Calculated properties

Crystal & Space group & Case & Method & Remark & Result \\
\hline
Na$_6$CdGe$_2$(010) slab & C2/m & 5.2 Å thick layer & r²SCAN+SOC & - & work function φ 2.30 eV \\
ordered PtSe$_{0.75}$S$_{0.25}$ & Pm$\bar{3}$m & - & SevenNet-l3i5 (machine-learned potential) & - & bulk modulus 138 GPa \\
Y$_2$FeIrGa$_4$(110) slab & Amm2 & 8.9 Å thick layer & hybrid DFT (HSE06) & not the ground state & work function φ 3.82 eV \\
MoCo5 & P-62m & Pt substituting for Co (next to 9 Co and 3 Mo), 1 in 30 & DFT-PBEsol & - & DOS near E$_F$ (about ±0.4 eV) 1.197 states/eV per atom; spin polarization around the Fermi energy -15.00 %; maximum atom-resolved spin moment 0.947 μB \\
V$_2$W & I4/mmm & Ti$_{V}$, site fraction 1/18 & GAM & doubtful: it includes the strain energy of another functional's geometry & substitutional energy 0.39 eV \\
BaPtCu & P$\bar{6}$m2 & B$_{i}^{0}$, 24-site supercell & optB88-vdW & - & DOS near E$_F$ (about ±0.4 eV) 0.426 states/eV per atom \\
CsSrN9 & C2/c & C substituting for N (site 2 of 5), 1 in 36 & DFT (r2SCAN) & - & substitutional energy 2.49 eV \\
Sc$_5$Ni$_2$Bi & I4/mcm & Sc$_{i}^{0}$, 32-atom simulation cell, with respect to the elemental phases & MS0 & doubtful: it includes the strain energy of another functional's geometry & ΔE$_f$ 2.60 eV \\